DFT results

## Ni3Pt4Ir2Fe3 (space group P2/m), at the lattice parameters of Fe3Co2Pt4Ni3
DFT (PBEsol) results
magnetic moment per atom: 1.07 μ_B/atom

## dicobalt boride (space group I4/mcm)
MS-B86bl results
magnetic moment per atom: 0.84 μ_B/atom
experiment: saturation moment per atom = 0.507 μB (Al2Cu type, bulk magnetic measurements)

## Mn2PtPdNi2 (space group P4/mmm)
DFT (PBEsol) results
magnetic moment per atom: 1.52 μ_B/atom

## Co2Ni2GeSi (space group P4mm)
TM results
magnetic moment per atom: 0.24 μ_B/atom